Task: estimate the rev-vdW-DF2 result for Al(CH3)Cl2/Co(0001) (remark: a bond is so stretched that an adsorbate may be little more than its pieces; some starts fell apart, so it may be short-lived).
Answer: ΔZPVE on adsorption 0 eV, net Bader charge of the adsorbate 0.03 e, ΔWF on adsorption, 0.85 nm² per adsorbate -0.26 eV and wavenumber of the stiffest harmonic adsorbate mode 3024 cm⁻¹

Task: estimate the rev-vdW-DF2 result for CH3NHCH2CH2N(CH3)CH3 on Al-terminated Ni2Al3(10-11).
Answer: ΔZPVE on adsorption 0.08 eV, net Bader charge of the adsorbate -0.32 e, ΔWF on adsorption, 1.21 nm² per adsorbate -1.32 eV and wavenumber of the stiffest harmonic adsorbate mode 3122 cm⁻¹

Task: estimate the rev-vdW-DF2 result for SiBr2 on the Mo/Si-terminated (110) surface of tetragonal MoSi2 (remark: some starts fell apart, so it may be short-lived).
Answer: ΔZPVE on adsorption 0.02 eV, net Bader charge of the adsorbate -0.56 e, ΔWF on adsorption, 1.25 nm² per adsorbate 0.45 eV and wavenumber of the stiffest harmonic adsorbate mode 286 cm⁻¹

Task: estimate the rev-vdW-DF2 result for AlH(CH3)2 adsorbed on Al/Ru-terminated RuAl(110) (remark: some starts fell apart, so it may be short-lived).
Answer: ΔZPVE on adsorption 0.04 eV, net Bader charge of the adsorbate 0.41 e, ΔWF on adsorption, 1.01 nm² per adsorbate -0.29 eV and wavenumber of the stiffest harmonic adsorbate mode 3022 cm⁻¹